Simulation summary

According to DFT-PBEsol, ZrRuSi (space group P-62m, No. 189) (under uniaxial strain of +4.5% in the [11-20] direction, other dimensions fixed) has an index of refraction at 193 nm of 2.057 and an imaginary part of the refractive index at 193 nm of 2.128.

According to DFT-PBEsol, PdPtCu2O4 (space group P2/m) (-3% uniaxial strain along [001]) has an index of refraction at 193 nm of 1.059 and an imaginary part of the refractive index at 193 nm of 1.216.

According to DFT-PBEsol, Mg4Pt2GaGe (space group P-6m2, No. 187) (remark: doubtful: two programs disagree under PBEsol) has an index of refraction at 193 nm of 1.222.

According to DFT-PBEsol, Au5Al2 (space group C2/c, No. 15) (remark: doubtful: two programs disagree under PBEsol) has an index of refraction at 193 nm of 1.591.

According to SCAN, YLuH2O2S2 (space group Pm, No. 6) (+2.4% equibiaxial strain in (001)) (remark: doubtful) has an index of refraction at 193 nm of 2.231.

According to DFT (r2SCAN), CsCl-type PdIn (+2.4% equibiaxial strain in (110)) (remark: doubtful: two programs disagree under PBEsol) has an index of refraction at 193 nm of 1.491.

According to DFT-PBEsol, Fr3RbBrCl3 (space group Amm2, No. 38) has an index of refraction at 193 nm of 2.054, an imaginary part of the refractive index at 193 nm of 0.446 and a directionally averaged long-wavelength refractive index of 1.618.

According to hybrid DFT (HSE06), ordered Ga0.8Al0.2P (space group I-4m2, No. 119) (at a pressure of 4.5 GPa) (remark: doubtful) has an index of refraction at 193 nm of 2.145.

According to DFT-PBEsol, Cs4BiAsO5 (space group Cm) has an index of refraction at 193 nm of 1.817, an imaginary part of the refractive index at 193 nm of 0.852 and a directionally averaged long-wavelength refractive index of 1.860.

At the rev-vdW-DF2 level, ordered Sn0.5Si0.5C3 (space group Amm2, No. 38) (uniaxial strain ∥ [010]: -1%) shows an index of refraction at 193 nm of 1.226 and an imaginary part of the refractive index at 193 nm of 1.062.

According to hybrid DFT (HSE06), CsGeBr3 (space group P4/mmm, No. 123) has an index of refraction at 193 nm of 1.525 and an imaginary part of the refractive index at 193 nm of 0.532.